Computed values

Within r2SCAN, an In atom (bonded to 6 O; 2.54 Å from the defect) at interstitial H (charge -1; as a hydroxyl; nearest metals In at 2.5 Å, Ga at 2.7 Å, In at 2.8 Å, In at 2.8 Å and Ga at 2.9 Å) in amorphous InGaO_x (In/Ga = 2/1) (remark: such values missed their lab check, which had only other elements; a learned potential made the glass; it may ionize in a larger cell; metals trap two of the electrons, and in HSE06 such forms are almost never as stable as charge +1; includes a lasting rearrangement of the glass) is found to have a ¹¹⁵In quadrupolar coupling constant C_Q of 123 MHz and a quadrupolar asymmetry of 0.81.
An In atom (bonded to 5 O at 2.06 to 2.23 Å) in amorphous In-Ga-Zn oxide (In:Ga:Zn = 3:1:1) (defect-free, quenched sample 8) was studied in r2SCAN (remark: such values missed their lab check, which had only other elements; a learned potential made the glass), where its ¹¹⁵In quadrupolar coupling constant C_Q equals 226 MHz and its quadrupolar asymmetry equals 0.19.
Within r2SCAN, an In atom (neighbours O at 2.12, 2.15, 2.20 and 2.23 Å; H at 1.85 Å; nearest metal In at 3.30 Å; 1.85 Å from the defect) at an O vacancy holding one H (charge +1; as H on metal; the missing O was bonded to 2 In and 2 Ga; nearest metals Ga at 2.1 Å, In at 2.2 Å, Ga at 2.4 Å, In at 2.9 Å and In at 3.4 Å) in amorphous InGaO_x (In/Ga = 1/1) (remark: such values missed their lab check, which had only other elements; a learned potential made the glass; the structure isn't a minimum in HSE06) is found to have a ¹¹⁵In quadrupolar coupling constant C_Q of 211 MHz and a quadrupolar asymmetry of 0.49.
An In atom (bonded to 6 O; 3.34 Å from the defect) at an O vacancy with one H 2.1 Å away (charge -1; as H on metal; the missing O was bonded to 2 In and 2 Zn; the metals nearest to the vacant site are Zn at 1.7 Å, In at 2.0 Å, Zn at 2.3 Å, In at 2.6 Å and Zn at 2.6 Å) in amorphous In-Zn oxide (In:Zn = 1:3) was studied in LAK on r2SCAN geometries (remark: such values missed their lab check, which had only other elements; a learned potential made the glass; it may ionize in a larger cell; metals trap two of the electrons, and in HSE06 such forms are almost never as stable as charge +1), where its ¹¹⁵In quadrupolar coupling constant C_Q equals 131 MHz.
An In atom (bonded to 5 O; 2.64 Å from the defect) at an O vacancy holding two H (charge +2; as one H on metal and a hydroxyl; the missing O was bonded to 3 In; nearest metals In at 2.1 Å, In at 2.1 Å, In at 2.2 Å, In at 3.0 Å and In at 3.5 Å) in non-crystalline In–Ga–Zn oxide with [In]:[Ga]:[Zn] = 4:1:1 was studied in r2SCAN (remark: such values missed their lab check, which had only other elements; a learned potential made the glass; the structure isn't a minimum in HSE06), where its ¹¹⁵In quadrupolar coupling constant C_Q equals 241 MHz and its quadrupolar asymmetry equals 0.89.
An In atom (bonded to 6 O at 2.07 to 2.44 Å) in amorphous InZnO_x (In/Zn = 2/1) (melt-quench model no. 3, without defects) was studied in HSE06 on r2SCAN geometries (remark: such values missed their lab check, which had only other elements; a learned potential made the glass), where its ¹¹⁵In quadrupolar coupling constant C_Q equals -189 MHz.
An In atom (bonded to 5 O; 3.89 Å from the defect) at an O vacancy (charge 0; the missing O was bonded to 3 In and 1 Zn; nearest metals In at 2.1 Å, Zn at 2.1 Å, In at 2.1 Å, In at 2.4 Å and In at 3.8 Å) in amorphous InZnO_x (In/Zn = 5/1) was studied in LAK on r2SCAN geometries (remark: such values missed their lab check, which had only other elements; a learned potential made the glass; it may ionize in a larger cell), where its ¹¹⁵In quadrupolar coupling constant C_Q equals 148 MHz.
Within HSE06 on r2SCAN geometries, an In atom (bonded to 6 O; 3.51 Å from the defect) at interstitial H (charge +1; as a hydroxyl; nearest metals Ga at 2.4 Å, Zn at 2.6 Å, Ga at 2.7 Å, Ga at 3.3 Å and In at 3.4 Å) in non-crystalline In–Ga–Zn oxide with [In]:[Ga]:[Zn] = 1:2:1 (remark: such values missed their lab check, which had only other elements; a learned potential made the glass) is found to have a ¹¹⁵In quadrupolar coupling constant C_Q of 217 MHz.
An In atom (bonded to 6 O; 3.86 Å from the defect) at interstitial H (charge -1; as H on metal; nearest metals In at 1.7 Å, In at 3.1 Å, In at 3.1 Å, In at 3.2 Å and In at 3.5 Å) in amorphous-phase In$_2$O$_3$ was studied in r2SCAN (remark: such values missed their lab check, which had only other elements; a learned potential made the glass; usually not the lowest form at this charge; includes a lasting rearrangement of the glass), where its ¹¹⁵In quadrupolar coupling constant C_Q equals -147 MHz and its quadrupolar asymmetry equals 0.88.
Within LAK on r2SCAN geometries, an In atom (with a share of the trapped electrons; neighbours O at 2.16, 2.24, 2.25 and 2.54 Å; nearest metal In at 2.90 Å; 1.76 Å from the defect) at an O vacancy holding one H (charge -1; as H on metal; the missing O was bonded to 2 In and 1 Zn; nearest metals In at 1.8 Å, In at 1.9 Å, Zn at 2.2 Å, Ga at 2.8 Å and Ga at 3.0 Å) in amorphous InGaZnO4 (remark: such values missed their lab check, which had only other elements; a learned potential made the glass; the structure isn't a minimum in HSE06; it may ionize in a larger cell; metals trap two of the electrons, and in HSE06 such forms are almost never as stable as charge +1) is found to have a ¹¹⁵In quadrupolar coupling constant C_Q of 208 MHz and a quadrupolar asymmetry of 0.52.
Within LAK on r2SCAN geometries, an In atom (bonded to 6 O; 2.92 Å from the defect) at an O vacancy (charge +2; the missing O was bonded to 4 In; nearest metals In at 2.3 Å, In at 2.5 Å, In at 2.6 Å, In at 2.9 Å and In at 3.2 Å) in non-crystalline In–Ga–Zn oxide with [In]:[Ga]:[Zn] = 3:2:1 (remark: such values missed their lab check, which had only other elements; a learned potential made the glass) is found to have a ¹¹⁵In quadrupolar coupling constant C_Q of 197 MHz.
An In atom (neighbours O at 2.10, 2.13, 2.15, 2.15 and 2.20 Å; nearest metal Zn at 3.24 Å; 2.14 Å from the defect) at an O vacancy (charge +2; the missing O was bonded to 2 In, 1 Ga and 1 Zn; nearest metals In at 2.1 Å, Zn at 2.3 Å, Ga at 2.5 Å, In at 2.7 Å and In at 3.4 Å) in non-crystalline In–Ga–Zn oxide with [In]:[Ga]:[Zn] = 4:2:3 was studied in HSE06 on r2SCAN geometries (remark: such values missed their lab check, which had only other elements; a learned potential made the glass), where its ¹¹⁵In quadrupolar coupling constant C_Q equals 256 MHz and its quadrupolar asymmetry equals 0.20.
Within HSE06 on r2SCAN geometries, an In atom (with a share of the trapped electrons; neighbours O at 2.11, 2.17 and 2.20 Å; nearest metal In at 2.98 Å; 2.42 Å from the defect) at interstitial H (charge -1; as a hydroxyl; nearest metals Zn at 2.2 Å, In at 2.4 Å, In at 2.6 Å, In at 2.8 Å and Ga at 3.3 Å) in amorphous In-Ga-Zn oxide (In:Ga:Zn = 2:3:1) (remark: such values missed their lab check, which had only other elements; a learned potential made the glass; metals trap two of the electrons, and in HSE06 such forms are almost never as stable as charge +1) is found to have a ¹¹⁵In quadrupolar coupling constant C_Q of -368 MHz and a quadrupolar asymmetry of 0.27.
An In atom (bonded to 5 O; to 6 O without the defect; 2.41 Å from the defect) at an O vacancy holding one H (charge +1; as H on metal; the missing O was bonded to 3 In and 1 Zn; nearest metals In at 2.0 Å, Zn at 2.0 Å, In at 2.3 Å, In at 2.4 Å and Ga at 3.2 Å) in non-crystalline In–Ga–Zn oxide with [In]:[Ga]:[Zn] = 2:1:1 was studied in LAK on r2SCAN geometries (remark: such values missed their lab check, which had only other elements; a learned potential made the glass), where its ¹¹⁵In quadrupolar coupling constant C_Q equals -98 MHz.
Within r2SCAN, an In atom (bonded to 5 O; to 6 O without the defect; 2.79 Å from the defect) at an O vacancy holding one H (charge +1; as H on metal; the missing O was bonded to 3 In and 1 Zn; nearest metals Zn at 1.8 Å, In at 2.2 Å, In at 2.3 Å, In at 2.8 Å and In at 2.9 Å) in amorphous InZnO_x (In/Zn = 1/1) (remark: such values missed their lab check, which had only other elements; a learned potential made the glass) is found to have a ¹¹⁵In quadrupolar coupling constant C_Q of 173 MHz and a quadrupolar asymmetry of 0.15.
Within HSE06 on r2SCAN geometries, an In atom (bonded to 5 O; 3.93 Å from the defect) at two interstitial H from a split H2 (charge 0; as one H on metal and a hydroxyl; the metals nearest to either H are In at 1.9 Å, In at 2.4 Å, Ga at 2.4 Å, In at 2.5 Å and In at 2.9 Å) in amorphous InGaO_x (In/Ga = 3/1) (remark: such values missed their lab check, which had only other elements; a learned potential made the glass) is found to have a ¹¹⁵In quadrupolar coupling constant C_Q of 315 MHz.
An In atom (bonded to 5 O at 2.09 to 2.17 Å) in non-crystalline In–Ga–Zn oxide with [In]:[Ga]:[Zn] = 2:1:3 (melt-quench model no. 7, without defects) was studied in r2SCAN (remark: such values missed their lab check, which had only other elements; a learned potential made the glass), where its ¹¹⁵In quadrupolar coupling constant C_Q equals 251 MHz and its quadrupolar asymmetry equals 0.57.
Within HSE06 on r2SCAN geometries, an In atom (bonded to 5 O; 3.34 Å from the defect) at an O vacancy (charge +2; the missing O was bonded to 3 In and 1 Zn; nearest metals Zn at 2.1 Å, In at 2.5 Å, In at 2.6 Å, In at 2.8 Å and Zn at 3.1 Å) in non-crystalline In–Ga–Zn oxide with [In]:[Ga]:[Zn] = 5:1:3 (remark: such values missed their lab check, which had only other elements; a learned potential made the glass; includes a lasting rearrangement of the glass) is found to have a ¹¹⁵In quadrupolar coupling constant C_Q of 168 MHz.
An In atom (bonded to 6 O; 3.85 Å from the defect) at an O vacancy holding one H (charge -1; as H on metal; the missing O was bonded to 1 In and 2 Zn; nearest metals Zn at 1.8 Å, Zn at 2.0 Å, In at 2.1 Å, In at 3.3 Å and Ga at 3.4 Å) in non-crystalline In–Ga–Zn oxide with [In]:[Ga]:[Zn] = 3:1:2 was studied in HSE06 on r2SCAN geometries (remark: such values missed their lab check, which had only other elements; a learned potential made the glass; it may ionize in a larger cell; metals trap two of the electrons, and in HSE06 such forms are almost never as stable as charge +1), where its ¹¹⁵In quadrupolar coupling constant C_Q equals -203 MHz.
An In atom (bonded to 6 O; 2.68 Å from the defect) at interstitial H (charge -1; as H on metal; nearest metals Ga at 1.5 Å, In at 2.7 Å, Ga at 2.8 Å, Ga at 3.5 Å and Ga at 3.6 Å) in amorphous InGaO_x (In/Ga = 1/2) was studied in r2SCAN (remark: such values missed their lab check, which had only other elements; a learned potential made the glass; usually not the lowest form at this charge; includes a lasting rearrangement of the glass), where its ¹¹⁵In quadrupolar coupling constant C_Q equals -176 MHz and its quadrupolar asymmetry equals 0.81.
An In atom (bonded to 5 O; 3.97 Å from the defect) at an O vacancy holding two H (charge +2; as one H on metal and a hydroxyl; the missing O was bonded to 2 In and 1 Ga; nearest metals Ga at 1.8 Å, In at 2.0 Å, In at 2.3 Å, In at 3.2 Å and In at 3.5 Å) in non-crystalline In–Ga–Zn oxide with [In]:[Ga]:[Zn] = 10:1:1 was studied in LAK on r2SCAN geometries (remark: such values missed their lab check, which had only other elements; a learned potential made the glass; the sign means little, as η is near 1), where its ¹¹⁵In quadrupolar coupling constant C_Q equals 252 MHz.
Within r2SCAN, an In atom (with a share of the trapped electrons; neighbours O at 2.11, 2.12, 2.25 and 2.44 Å; nearest metal Ga at 2.67 Å; 4.56 Å from the defect) at interstitial H (charge -1; as a hydroxyl; nearest metals Zn at 2.5 Å, Zn at 2.6 Å, Zn at 2.6 Å, Zn at 2.6 Å and In at 2.7 Å) in non-crystalline In–Ga–Zn oxide with [In]:[Ga]:[Zn] = 1:1:2 (remark: such values missed their lab check, which had only other elements; a learned potential made the glass; it may ionize in a larger cell; metals trap two of the electrons, and in HSE06 such forms are almost never as stable as charge +1; includes a lasting rearrangement of the glass) is found to have a ¹¹⁵In quadrupolar coupling constant C_Q of 328 MHz and a quadrupolar asymmetry of 0.46.
Within HSE06 on r2SCAN geometries, an In atom (bonded to 5 O at 2.03 to 2.28 Å) in amorphous InGaO_x (In/Ga = 1/5) (melt-quench model no. 7, without defects) (remark: such values missed their lab check, which had only other elements; a learned potential made the glass; the sign means little, as η is near 1) is found to have a ¹¹⁵In quadrupolar coupling constant C_Q of -312 MHz.
An In atom (bonded to 6 O; 3.96 Å from the defect) at interstitial H (charge +1; as a hydroxyl; nearest metals Ga at 2.4 Å, In at 2.7 Å, Ga at 3.0 Å, Zn at 3.1 Å and Ga at 3.4 Å) in non-crystalline In–Ga–Zn oxide with [In]:[Ga]:[Zn] = 1:4:1 was studied in r2SCAN (remark: such values missed their lab check, which had only other elements; a learned potential made the glass; the sign means little, as η is near 1), where its ¹¹⁵In quadrupolar coupling constant C_Q equals 136 MHz and its quadrupolar asymmetry equals 0.90.
An In atom (neighbours O at 2.04, 2.04, 2.06 and 2.06 Å; nearest metal Ga at 3.16 Å; 2.24 Å from the defect) at an O vacancy (charge +2; the missing O was bonded to 2 In and 2 Zn; nearest metals Zn at 2.2 Å, In at 2.2 Å, Zn at 2.6 Å, In at 2.6 Å and Ga at 3.3 Å) in non-crystalline In–Ga–Zn oxide with [In]:[Ga]:[Zn] = 5:1:6 was studied in LAK on r2SCAN geometries (remark: such values missed their lab check, which had only other elements; a learned potential made the glass), where its ¹¹⁵In quadrupolar coupling constant C_Q equals -73 MHz and its quadrupolar asymmetry equals 0.28.
An In atom (bonded to 5 O; 3.57 Å from the defect) at an O vacancy holding one H (charge +1; as H on metal; the missing O was bonded to 2 In and 2 Zn; nearest metals Zn at 2.0 Å, In at 2.1 Å, Zn at 2.1 Å, In at 2.5 Å and Zn at 2.9 Å) in amorphous InZnO_x (In/Zn = 1/2) was studied in r2SCAN (remark: such values missed their lab check, which had only other elements; a learned potential made the glass), where its ¹¹⁵In quadrupolar coupling constant C_Q equals -187 MHz and its quadrupolar asymmetry equals 0.86.